Calculated properties

Calculations on CN3RuTi3 [No. 99] with HSE06 yield a density of states within about 0.2 eV of the Fermi level of 0.165 states/eV per atom.
With r2SCAN, we obtain for InO2Ti4Zn [No. 187] (-1.2% biaxial strain in the (10-10) plane) a density of states within about 0.2 eV of the Fermi level of 0.648 states/eV per atom, an energy relative to the unstrained cell of 3.149 meV/atom and a mean in-plane stress, positive in tension of -3.223 GPa.